- ordered Hf0.5Ti0.5Cl2 (space group Pmmn), temperature: 300: Boltzmann equation in PET-MAD, on a structure that the potential relaxed and DFT didn't mean phonon thermal conductivity κ_ph at 300 K from the Peierls-Boltzmann equation with a learned interatomic potential 15.81 W/mK, direction-averaged LTC in the isotopically pure limit at 300 K (MLP-based phonon BTE) 16.39 W/mK, average phonon linewidth-to-frequency ratio at 300 K from the Boltzmann transport equation with a machine-learned interatomic potential 0.9 %, relative weight of the Wigner coherence term in κ_lat at 300 K (BTE with an ML interatomic potential) 0.0 %, proportion of heat-carrying phonon scattering due to 4-phonon interactions at 300 K (Peierls-Boltzmann equation, machine-learning force field) 5 %, MFP below which phonons contribute 50% of κ_lat at 300 K (ML potential, BTE) 97.9 nm
- YbCl2 (space group Pnnm), temperature: 300: Boltzmann equation in PET-OMat, on a structure that the potential relaxed and DFT didn't mean phonon thermal conductivity κ_ph at 300 K from the Peierls-Boltzmann equation with a learned interatomic potential 1.39 W/mK, κ_L along the highest-κ_L direction (BTE, MLIP, 300 K) 1.89 W/mK, LTC in the most thermally resistive direction at 300 K from the phonon Boltzmann equation with MLIP force constants 1.03 W/mK, ratio of maximum to minimum directional lattice thermal conductivity at 300 K from the Boltzmann transport equation with a machine learning interatomic potential 1.83, direction-averaged LTC in the isotopically pure limit at 300 K (MLP-based phonon BTE) 1.40 W/mK, average phonon linewidth-to-frequency ratio at 300 K from the Boltzmann transport equation with a machine-learned interatomic potential 5.6 %
- Ca2LaSbO6 (space group Pc), temperature: 300: Boltzmann equation in PET-MAD, on a structure that the potential relaxed and DFT didn't mean phonon thermal conductivity κ_ph at 300 K from the Peierls-Boltzmann equation with a learned interatomic potential 2.34 W/mK, κ_L along the highest-κ_L direction (BTE, MLIP, 300 K) 2.55 W/mK, LTC in the most thermally resistive direction at 300 K from the phonon Boltzmann equation with MLIP force constants 2.13 W/mK, ratio of maximum to minimum directional lattice thermal conductivity at 300 K from the Boltzmann transport equation with a machine learning interatomic potential 1.20, direction-averaged LTC in the isotopically pure limit at 300 K (MLP-based phonon BTE) 2.34 W/mK, average phonon linewidth-to-frequency ratio at 300 K from the Boltzmann transport equation with a machine-learned interatomic potential 3.1 %
- CaZn2As2 (space group P-3m1), temperature: 300, grain: 50: Boltzmann equation in PET-MAD (on a structure that the potential relaxed and DFT didn't) mean phonon thermal conductivity κ_ph at 300 K from the Peierls-Boltzmann equation with a learned interatomic potential 4.30 W/mK, κ_L along the highest-κ_L direction (BTE, MLIP, 300 K) 4.80 W/mK, LTC in the most thermally resistive direction at 300 K from the phonon Boltzmann equation with MLIP force constants 3.10 W/mK, ratio of maximum to minimum directional lattice thermal conductivity at 300 K from the Boltzmann transport equation with a machine learning interatomic potential 1.54, direction-averaged LTC in the isotopically pure limit at 300 K (MLP-based phonon BTE) 4.30 W/mK, average phonon linewidth-to-frequency ratio at 300 K from the Boltzmann transport equation with a machine-learned interatomic potential 2.4 %
- Sc2InGa3O9 (space group P63cm), temperature: 300: Boltzmann equation in PET-MAD, on a structure that the potential relaxed and DFT didn't mean phonon thermal conductivity κ_ph at 300 K from the Peierls-Boltzmann equation with a learned interatomic potential 8.33 W/mK, κ_L along the highest-κ_L direction (BTE, MLIP, 300 K) 10.45 W/mK, LTC in the most thermally resistive direction at 300 K from the phonon Boltzmann equation with MLIP force constants 7.26 W/mK, ratio of maximum to minimum directional lattice thermal conductivity at 300 K from the Boltzmann transport equation with a machine learning interatomic potential 1.44, direction-averaged LTC in the isotopically pure limit at 300 K (MLP-based phonon BTE) 8.52 W/mK, average phonon linewidth-to-frequency ratio at 300 K from the Boltzmann transport equation with a machine-learned interatomic potential 2.2 %
- CsZnAs (space group P4/nmm), temperature: 300: Boltzmann equation in PET-MAD, on a structure that the potential relaxed and DFT didn't mean phonon thermal conductivity κ_ph at 300 K from the Peierls-Boltzmann equation with a learned interatomic potential 1.37 W/mK, κ_L along the highest-κ_L direction (BTE, MLIP, 300 K) 1.63 W/mK, LTC in the most thermally resistive direction at 300 K from the phonon Boltzmann equation with MLIP force constants 0.85 W/mK, ratio of maximum to minimum directional lattice thermal conductivity at 300 K from the Boltzmann transport equation with a machine learning interatomic potential 1.92, direction-averaged LTC in the isotopically pure limit at 300 K (MLP-based phonon BTE) 1.37 W/mK, average phonon linewidth-to-frequency ratio at 300 K from the Boltzmann transport equation with a machine-learned interatomic potential 3.9 %
- BaSrGe2O6 (space group C2/c), temperature: 300: Boltzmann equation in PET-OMat, on a structure that the potential relaxed and DFT didn't mean phonon thermal conductivity κ_ph at 300 K from the Peierls-Boltzmann equation with a learned interatomic potential 1.41 W/mK, κ_L along the highest-κ_L direction (BTE, MLIP, 300 K) 1.88 W/mK, LTC in the most thermally resistive direction at 300 K from the phonon Boltzmann equation with MLIP force constants 1.04 W/mK, ratio of maximum to minimum directional lattice thermal conductivity at 300 K from the Boltzmann transport equation with a machine learning interatomic potential 1.82, direction-averaged LTC in the isotopically pure limit at 300 K (MLP-based phonon BTE) 1.42 W/mK, average phonon linewidth-to-frequency ratio at 300 K from the Boltzmann transport equation with a machine-learned interatomic potential 4.1 %
- LiCaBi (space group Pnma), temperature: 300: Boltzmann equation in PET-MAD (on a structure that the potential relaxed and DFT didn't) mean phonon thermal conductivity κ_ph at 300 K from the Peierls-Boltzmann equation with a learned interatomic potential 2.80 W/mK, κ_L along the highest-κ_L direction (BTE, MLIP, 300 K) 3.20 W/mK, LTC in the most thermally resistive direction at 300 K from the phonon Boltzmann equation with MLIP force constants 2.10 W/mK, ratio of maximum to minimum directional lattice thermal conductivity at 300 K from the Boltzmann transport equation with a machine learning interatomic potential 1.54, direction-averaged LTC in the isotopically pure limit at 300 K (MLP-based phonon BTE) 2.80 W/mK, average phonon linewidth-to-frequency ratio at 300 K from the Boltzmann transport equation with a machine-learned interatomic potential 1.6 %